Simulation summary

O_i defect in amorphous In-Ga-Zn oxide, cation ratio In:Ga:Zn = 1:1:4, at a site where it rests at charge 0 as a peroxide ion, with O bonded to Zn at 2.03 Å, Zn at 2.10 Å, Zn at 2.11 Å, and O bonded to Zn at 1.96 Å, In at 2.26 Å, Fermi level at the conduction band minimum, against ½O2 by DD-PBE0 (remark: a learned potential made the glass; not checked against measurements, and a related check on crystals missed; one site in one model) => defect formation energy, q = 0 0.67 eV, defect formation energy, q = -2 -1.55 eV
pair of neutral Na and Ti atoms in vacuum, lowest state found, referenced to the free atoms by scalar-relativistic CCSD(T) (remark: not checked against measurements) => pair potential V(r) at r = 1.5 Å 8.033 eV, pair potential V(r) at r = 1.6 Å 5.591 eV
Si0.5Ge0.5(100)-(2×1), with one H on each dimer atom, then modified (added HCl: 2.4 per nm²), recoil ejection of GeH2 from the surface, kick along the outward normal to the group GeH2 as a whole, which has 2 Ge-Ge bonds to the surface and whose Ge lies 3.11 Å below the highest atom, 1.22 nm² cell at 0 K by r2SCAN molecular dynamics (remark: not checked against measurements) => minimum recoil kinetic energy needed to escape the surface 5.04 eV, threshold recoil energy / frozen-atom removal energy 1.19
Si(100)-(2×1), with one NH2 and one H on each dimer, and every NH2 on the same side of the row, etch step (*Si)2(*SiH)Si(NH2) + HF(g) + H2O(g) → (*Si)2SiF(NH2) + *SiH2 + H2O(g) (HF breaking the Si-Si dimer bond, with H2O as the proton's relay), 1.18 nm² cell by transition-state theory on HSE06-D3(BJ)//r2SCAN+rVV10 (remark: r2SCAN+rVV10 missed its lab check on barriers) => log base 10 of the per-second reaction rate constant of the adsorbed species at 25 °C -21.4, log base 10 of the per-second reaction rate constant of the adsorbed species at 250 °C -6.9, log base 10 of the per-second reaction rate constant of the adsorbed species at 600 °C 0.8
gas-phase reaction Hf(CH3O)3Cp + SiH(NH2)3 → HfH(CH3O)3 + Si(NH2)3(cyclo[CHCHCHCHCH]), second reactant: a molecular model of a hydride on nitride; surface modeled: silicon nitride by ωB97M-V//ωB97X-D3(BJ) (remark: not checked against measurements) => ΔrH(298 K) 140.7 kJ/mol, reaction free energy ΔG at 100 °C and 1 bar 134.8 kJ/mol, reaction free energy ΔG at 200 °C and 1 bar 133.2 kJ/mol, reaction free energy ΔG at 300 °C and 1 bar 131.5 kJ/mol, reaction free energy ΔG at 400 °C and 1 bar 129.8 kJ/mol
Ir(111) (clean surface), O atom (bonded to H and C) of intact adsorbed HCOOH, adsorption density 0.98 nm⁻² by r2SCAN on r2SCAN+rVV10 geometries => ground-state Bader charge of O -1.22 e, O Bader charge (core-hole state, incl. hole charge) -0.79 e, number of electrons gained by the adsorbate on core-hole formation from Bader analysis, which overestimates the charge transfer 0.60
amorphous SiO₂ film surface with an areal OH density of 4.1/nm², (ethylcyclopentadienyl)(pyrrolyl)ruthenium adsorbed, surface cell area 1.45 nm², p = 10 Pa by transition-state theory on HSE06-D3(BJ)//r2SCAN+rVV10 (remark: not checked against measurements; one patch of a glass that a learned potential made; the slab has a lower form) => log10 of the equilibrium fractional coverage by the intact molecule at 250 °C, ignoring reactions -0.2
reaction RuOBr⁺(g) → RuBr(g) + O⁺(g) by ωB97M-V//ωB97X-D3(BJ) (remark: not checked against measurements; a ground state's spin is unsure) => D(0 K) 9.11 eV
SiH₃SiH* dissociation to SiH₃* + SiH* on CoSi₂(111)-Si by rev-vdW-DF2 (remark: not checked against measurements) => ΔE_rxn (species adsorbed separately) -0.66 eV
bare Cu(111) versus β-Si3N4(0001) with 6.0 OH and 6.0 NH per nm², initial uptake of HfCl4 after the inhibitor acetic acid (100 Pa; a layer with a one-molecule gap in each cell wherever it stays), precursor at 10 Pa by transition-state theory on r2SCAN+rVV10 (no better than guessing on published processes) (remark: this method missed its lab check on sticking probabilities; first steps on ideal surfaces, not a film's selectivity; the limits are for a further step that takes 1 s or no time; the slab has a lower form; this approach missed its lab check on selectivity; uptake on Cu(111) is rough; uptake on hydroxylated Si3N4 may be too low) => lower limit of the base-10 logarithm of the rate of uptake on Cu(111) relative to that on hydroxylated Si₃N₄ at 150 °C 0.0, lower limit of the base-10 logarithm of the rate of uptake on Cu(111) relative to that on hydroxylated Si₃N₄ at 250 °C 0.0, upper limit of the base-10 logarithm of the rate of uptake on Cu(111) relative to that on hydroxylated Si₃N₄ at 150 °C 6.8, upper limit of the base-10 logarithm of the rate of uptake on Cu(111) relative to that on hydroxylated Si₃N₄ at 250 °C 6.5
single As-for-Si substitution 3.4 Å under the mixed Si–Ti termination of TiSi(210), axes b < c < a by rev-vdW-DF2 (remark: this method missed its lab check on pure metals) => substitution energy of As for Si (As referenced to gas-phase AsH₃ minus 3/2 H₂, Si to solid Si) -0.58 eV, E_segr from a like site at 5.0 Å depth to this site (negative if exothermic) -0.01 eV
bare Mo(110) slab, reaction Ta(NtBu)(NMe2)3 → C10H26N4Ta* + H* (by C-H scission; Ta(NtBu)(NMe2)3 = (tert-butylimido)tris(dimethylamido)tantalum), surface cell area 1.12 nm², p = 10 Pa by transition-state theory on r2SCAN+rVV10 (remark: this method missed its lab check on sticking probabilities; crowded by its periodic images; with estimated vibrations) => Arrhenius activation energy for reaction from the adsorbed state (250 °C) 0.55 eV, log10(ν / s⁻¹) of the reaction out of the adsorbed state at 250 °C 13.3, log10 of the rate constant from the adsorbed state in s⁻¹ at 250 °C 8.1, log10(k_rev/s⁻¹) at 250 °C -1.3, log10 of the reaction probability per impingement at T = 250 °C 0.0
O at the coincidence interface of Rh(111) with Ti(0001), one solute atom per 1.00 nm², matched at 16:13 surface cells, rotated by 13.9°, Ti strained by 1.6% and 1.6% by r2SCAN (remark: not checked against measurements; an idealized interface, with no sites tried inside the Ti; a lower structure may exist) => segregation energy at the most stable site, relative to an interstitial site in bulk Rh (negative = favorable segregation) -5.73 eV
cubic Nb (Im3̄m), Nb-site Au at the energy barrier top for 1/2[11̄1] shear on (110) by RPBE on r2SCAN geometries (remark: not checked against measurements) => ΔE_seg (site adjacent to the fault plane, nearest position, negative = segregation favored) 0.170 eV, E_seg at the most stable site near the fault, negative for binding 0.069 eV
atomic Cl on NH₂/NH-covered β-Si₃N₄(101̄0) (4.5 and 4.5 per square nanometre, respectively), 0.76/nm² coverage by r2SCAN+rVV10 => shortest hydrogen bond donated by surface N-H groups, H···Cl distance 2.13 Å
aqueous conversion of [Fe(C6H4N3)(H2O)5]⁺ (octahedral, quintet, ligand bound by 1 ring N) to [Fe(C6H4N3)(H2O)4]⁺ (trigonal bipyramidal, quintet, ligand bound by 1 ring N), balanced by liquid water; ligand, in any protonation state: benzotriazole by LC-ωPBE-D3(BJ)/SMD//B3LYP-D4 with no outer waters (remark: not checked against measurements) => standard Gibbs free energy change at 25 °C 1.5 kJ/mol
gas-phase reaction Ti(NHMe)4 → Ti(NHMe)3 + NHMe by a collision-limit estimate on ωB97M-V//PBE0-D3(BJ) (remark: not checked against measurements; unsure, as CCSD(T) disagrees) => log10 of an upper bound on the high-pressure rate constant in s⁻¹ at 200 °C -17.1, log10 of an upper bound on the high-pressure rate constant in s⁻¹ at 300 °C -10.8, log10 of an upper bound on the high-pressure rate constant in s⁻¹ at 400 °C -6.5
Si-terminated tetragonal MoSi₂(112) surface with one Si atom at 2.5 Å depth replaced by F by RPBE on rescaled rev-vdW-DF2 geometries (remark: the same calculation in rev-vdW-DF2 missed its lab check on pure metals) => E_sub (F from HF(g) − ½H₂(g), Si to Si(s)) 3.59 eV, E_segr from a like site at 4.4 Å depth to this site (negative if exothermic) -0.17 eV
Cu at the Rh/SiO₂ coincidence phase boundary, (111) plane of Rh against the O-terminated (0001) plane of α-quartz SiO₂, 0.81 nm² of interface per solute atom, surface cell ratio 13:4, relative rotation 13.9°, residual SiO₂ strain -1.5% / -1.5% by PBEsol (remark: the same calculation in r2SCAN missed its lab check; an idealized interface, with no sites tried inside the SiO2; the fracture surfaces are metastable; the bare oxygen-rich face may have a lower form) => Δ(2γ_int) per solute atom in the Rice-Wang model, solute on the Rh fracture surface (negative = embrittling) -0.74 eV
bare TiN(100), reaction [C4H10O3Si]H* + MoCl5 → [C4H10O3Si]MoCl4* + HCl at a full inhibitor layer of butyltrihydroxysilane (bound by Si(nBu)(OH)3 → SiC4H11O3* + ½ H2; 5.6 per nm²), 1.78 nm² cell, gas at 10 Pa by transition-state theory on optB88-vdW//r2SCAN+rVV10 (remark: not checked against measurements; from a constrained structure, not a true saddle; its electronic state is in doubt; the adsorbed precursor is ionized, so this holds only at about one per cell; with estimated vibrations) => log10 of the rate constant from the adsorbed state in s⁻¹ at 400 °C -30.5
MgO (Fm-3m), interstitial Fe by r2SCAN (remark: a lower state may be missing) => unpaired electron count at charge +3 5, unpaired electron count at charge +2 4, unpaired electron count at charge +1 3, unpaired electron count at charge 0 2, m_loc(Fe), q = +3, PAW-sphere projection 3.68 μ_B, m_loc(Fe), q = +2, PAW-sphere projection 3.28 μ_B
an O vacancy holding one H in amorphous InGaZnO4 of low density (4.75 g/cm³), charge 0, with H bonded to Ga at 1.61 Å, Zn at 1.74 Å, and 2.77 Å from the nearest O by r2SCAN (remark: a learned potential made the glass) => net charge on H by Bader partitioning -0.41 e
ZrO₂ in the polar orthorhombic Pca2_1 phase, (001) epitaxial film, in-plane biaxial strain 0% by r2SCAN+rVV10 => mass density 6.036 g/cm3, effective IR-active phonon frequency 307 cm-1
decomposition of chemisorbed or physisorbed AlH₂Cl to surface-bound AlHCl and H on Al/Co-terminated CoAl(110) by RPBE//rev-vdW-DF2 (remark: this method puts whole depositions too far uphill) => ΔE_rxn (species adsorbed separately) -0.19 eV